compound & functional & remark & E° vs SHE [V] \\
\hline
the aqueous half-reaction [VO(OH)(H2O)4]²⁺ + e⁻ ⇌ [VO(OH)(H2O)4]⁺ & r2SCAN-D4/SMD//B3LYP-D4 with no outer waters and a literature proton hydration energy & the same calculation in ωB97M-V/SMD missed its lab check; the method's mean absolute error on like measurements is 0.26 V & 1.12 \\